Simulation summary

HSE03 predicts that Y2TaNbSn2 in P-4m2 has a V/N of 23.8 A^3/atom.

HSE06+D3 predicts that hexagonal ordered GaTe0.5S0.5 in #186 has a V/N of 26.4 A^3/atom.

r2SCAN meta-GGA gives rhombohedral Bi2FeSrO6 in #146 (+3% uniaxial strain along [0001]) a V/N of 14.8 A^3/atom.

r2SCAN meta-GGA gives trigonal RuSr2BaSb2O6 in #156 (+1% biaxial strain in the (0001) plane) a V/N of 16.2 A^3/atom.